Computed values

| crystal | case | functional | remark | result |
|---|---|---|---|---|
| vanadium on W's site in free-standing monolayer WSe2 (2H) under 2% biaxial compression | - | hybrid DFT (HSE06) | such sites, shapes and spins missed their lab check | total spin magnetisation (q = +1) 0.0 Bohr magnetons; dNN(V–Se), q = +1 2.42 Å; net atomic charge of V from Bader analysis, charge state +1 1.28 e; total spin magnetisation (q = 0) 1 Bohr magnetons; dNN(V–Se), q = 0 2.43 Å; net atomic charge of V from Bader analysis, charge state 0 1.28 e |
| vacancy of S in free-standing monolayer WSSe (Janus 2H) | - | hybrid DFT (HSE06) | such sites, shapes and spins missed their lab check | total spin magnetisation (q = +1) 1 Bohr magnetons; total spin magnetisation (q = 0) 0.0 Bohr magnetons; total spin magnetisation (q = -1) 1 Bohr magnetons |
| interstitial Ti inside the layer in free-standing monolayer 1T-HfS2 | - | hybrid DFT (HSE06) | the same atoms are lower as another defect; such sites, shapes and spins missed their lab check | total spin magnetisation (q = +2) 0.0 Bohr magnetons; dNN(Ti–S), q = +2 2.30 Å; net atomic charge of Ti from Bader analysis, charge state +2 1.55 e; total spin magnetisation (q = +1) 1 Bohr magnetons; dNN(Ti–S), q = +1 2.35 Å; net atomic charge of Ti from Bader analysis, charge state +1 1.43 e |
| an adatom of Cl on free-standing monolayer 1T-PtSe2 | - | hybrid DFT (HSE06) | such sites, shapes and spins missed their lab check | total spin magnetisation (q = +1) 0.0 Bohr magnetons; dNN(Cl–Se), q = +1 2.17 Å; z(Cl) − z(outer atomic plane), charge state q = +1 2.03 Å; net atomic charge of Cl from Bader analysis, charge state +1 -0.29 e; total spin magnetisation (q = 0) 1 Bohr magnetons; dNN(Cl–Se), q = 0 2.35 Å |
| H-decorated O vacancy near the interface of amorphous Al₂O₃ on amorphous InGa₃Zn₂O₈ | 0.3 Å into the a-InGa₃Zn₂O₈ from interface 1 | hybrid DFT (HSE06) | one site in one model; the passivant doesn't stay bonded at the defect; its depth differs with its charge | M_tot (spin) for charge state +3 0.00 Bohr magnetons; nearest-neighbour distance of the H atom (H–O), q = +3 0.978 Å; intrinsic atomic orbital (IAO) partial charge of H in charge state +3 0.37 e |
| Se vacancy with added 2 H near the interface of amorphous HfO2 on monolayer WSe2 | 1.6 Å from interface 1 in monolayer WSe₂ | HSE06+D3(BJ) | one site in one model | M_tot (spin) for charge state +1 1 Bohr magnetons; Hirshfeld spin population of the most spin-polarized atom, W, charge state +1 0.74 Bohr magnetons |
| S-site Au in free-standing 1T-SnS₂ single layer | - | hybrid DFT (HSE06) | such sites, shapes and spins missed their lab check | total spin magnetisation (q = -1) 0.0 Bohr magnetons; dNN(Au–Sn), q = -1 2.73 Å; net atomic charge of Au from Bader analysis, charge state -1 -0.40 e |
| V_O with NH added, near the amorphous HfO₂/amorphous In₂O₃ interface | 1.3 Å into the a-In₂O₃ from interface 1 | hybrid DFT (HSE06) | one site in one model; the passivant doesn't stay bonded at the defect | M_tot (spin) for charge state +4 0.00 Bohr magnetons |